Simulation summary

K3SrMg2Cl9 (P-3m1)
functional: r2SCAN+rVV10
mean atomic volume: 27.5 A^3/atom

C10H8N2O4 (P21)
functional: hybrid DFT (HSE06)
theoretical band gap: 3.66 eV

RbEu4F10 (I4/mmm)
functional: DFT (r2SCAN)
occupation n_2p per F atom: 5.6
F 2p-band center vs. E_F (occupied states): -6.61 eV

Cs5SbO (Immm)
functional: r2SCAN+rVV10
m_e* along c: 0.25 m₀
electron effective mass along the b axis: 0.27 m₀
electron effective mass along [100]: 0.27 m₀

PdCd2In (P63/mmc)
functional: DFT (r2SCAN)
unscreened Drude plasma energy: 6.52 eV
minimum unscreened ħω_p over polarizations: 4.86 eV
first (lowest) plasmon energy: 10.04 eV
plasmonic FOM (−Re ε/Im ε) at 633 nm: 0.32
α_s (opaque sample): 31 %
light transmittance τ_v of a 10 nm layer: 17 %

Ti2Ni4Ga3 (C2/m)
functional: DFT (r2SCAN)
ρλ product along the least favorable axis: 20.8 ×10⁻¹⁶ Ω m²

BaAg4Al4 (P42/nmc)
functional: DFT (r2SCAN)
intensity reflection coefficient at 450 nm: 60 %
intensity reflection coefficient at 550 nm: 61 %
intensity reflection coefficient at 633 nm: 61 %
intensity reflection coefficient at 650 nm: 61 %

double perovskite Bi2FeCrO6
functional: r2SCAN+U
modulus of elasticity in shear: 58.0 GPa
E-modulus: 151 GPa
Poisson's ratio σ: 0.30
density: 8.42 g cm⁻³
bulk modulus −V(∂P/∂V): 120 GPa
A^U: 0.64

C14H18Cl2N2 (C2)
functional: hybrid DFT (HSE06)
theoretical smallest valence-to-conduction band separation at the same k-point: 5.03 eV
bandgap calculated with spin–orbit coupling (SOC): 4.81 eV

Ce8Re13B12 (R-3m)
functional: DFT (r2SCAN)
modulus of elasticity in shear: 86.4 GPa
E-modulus: 230 GPa
Poisson's ratio σ: 0.33
density: 12.9 g cm⁻³
bulk modulus −V(∂P/∂V): 223 GPa
A^U: 0.26

ScMgZr6 (Amm2)
functional: DFT (r2SCAN)
single-crystal elastic constant C44: 40.7 GPa
single-crystal elastic constant C55: 35.2 GPa
single-crystal elastic constant C66: 36.4 GPa

VW3Cr2B4 (Amm2)
functional: DFT (r2SCAN)
total magnetic moment per atom: 0.00 Bohr magnetons per atom

Na3AsSe4 (I-43m)
functional: r2SCAN+rVV10 shifted to the HSE06 gap
long-wavelength refractive index: 2.38
ε_∞: 5.66
refractive index at a wavelength of 589 nm: 2.60
direct absorption onset at α = 1 μm⁻¹: 2.50 eV
theoretical absorption threshold measured from the band-gap energy: 1.06 eV
direct absorption onset at α = 10 μm⁻¹: 3.07 eV

Cu2CdGeSe4 (Pc)
functional: DFT (r2SCAN)
hole eff. mass (5° from ab-plane normal): 0.52 m₀
hole effective mass along b: 1.1 m₀
m* of holes at 5° from the a-axis: 1.4 m₀

Sr3GeS4 (Pmmm)
functional: r2SCAN+rVV10
shortest Ge–S bond length: 2.85 Å
shortest Sr–S bond length: 2.91 Å

RbYBe2Cl8 (R-3)
functional: r2SCAN+rVV10 shifted to the HSE06 gap
long-wavelength refractive index: 1.73
ε_∞: 2.98
refractive index at a wavelength of 589 nm: 1.75
Δn (long-wavelength limit): 0.007
optical anisotropy Δn (589 nm): 0.009
Abbe value: 44

Rh5InGa4 (P4/mmm)
functional: DFT (r2SCAN)
modulus of elasticity in shear: 81.2 GPa
E-modulus: 214 GPa
Poisson's ratio σ: 0.32
density: 10.7 g cm⁻³
bulk modulus −V(∂P/∂V): 198 GPa
A^U: 0.10

Y4Mg3Ni (P4/mmm)
functional: DFT (r2SCAN)
bulk elastic modulus: 50 GPa

KCr3Se3 (P63/m)
functional: DFT (r2SCAN)
energy separation to the next valence band of the same spin: 0.02 eV

CoPd6Zn (P4/mmm)
functional: DFT (r2SCAN)
saturation magnetization: 0.35 T
P(E_F): -38 %

Sr2MgGe2O7 (P-421m)
functional: r2SCAN + spin-orbit coupling
spin splitting ΔE_VB: 0.00 meV
conduction-electron spin splitting: 0.00 meV

ScZrCu4Ga2 (P-6m2)
functional: DFT (r2SCAN)
modulus of elasticity in shear: 62.9 GPa
E-modulus: 162 GPa
Poisson's ratio σ: 0.29
density: 7.27 g cm⁻³
bulk modulus −V(∂P/∂V): 125 GPa
A^U: 0.10

K2ZnAt4O12·2H2O (C2)
functional: DFT (r2SCAN)
occupation n_3p per K atom: 6.0
potassium 3p band centre (filled states only, valence band top at zero): -10.89 eV
occupation n_3d per Zn atom: 9.9
zinc 3d band centre (filled states only, valence band top at zero): -3.98 eV
occupation n_6p per At atom: 2.1
astatine 6p band centre (filled states only, valence band top at zero): -4.70 eV

Tl3SBr (C2/m)
functional: r2SCAN+rVV10
hole eff. mass (4° from ab-plane normal): 0.85 m₀
hole effective mass perpendicular to that direction: 0.35 m₀

RbCaInCl4 (I4mm)
functional: r2SCAN+rVV10
E(VB) − E(VB−1): 0.92 eV

PaAgSbN (P4/nmm)
functional: DFT (r2SCAN)
lightness in the CIE L*a*b* color space: 77
a*: 1
color parameter b*: 1
chroma (C*_ab): 1

Zr3NbTe8 (R-3m)
functional: r2SCAN+rVV10
magnitude of the Nb quadrupole coupling constant: 46.8 MHz
highest nuclear quadrupole resonance frequency of niobium: 7.79 MHz

Mg3PtAu2 (P4/mmm)
functional: DFT (r2SCAN)
shortest Mg–Pt bond length: 2.73 Å
shortest Mg–Au bond length: 2.83 Å

Cs2SiSe3 (C2/m)
functional: r2SCAN+rVV10
modulus of elasticity in shear: 7.1 GPa
E-modulus: 18.7 GPa
Poisson's ratio σ: 0.31
density: 4.06 g cm⁻³
bulk modulus −V(∂P/∂V): 15.7 GPa
A^U: 3.4

GdIn3S6 (P21/m)
functional: DFT (r2SCAN)
occupation n_3p per S atom: 4.7
sulfur 3p band centre (filled states only, valence band top at zero): -2.32 eV

CdIn4Sb4Se (R3m)
functional: r2SCAN+rVV10
E_hull: 18 meV per atom
crystal binding energy relative to isolated atoms: 2.87 eV/atom
density: 5.64 g cm⁻³
DFT+SOC formation energy: -0.290 eV/atom

Li2CaCeCl8 (P-1)
functional: r2SCAN+rVV10
E(VB) − E(VB−1): 0.08 eV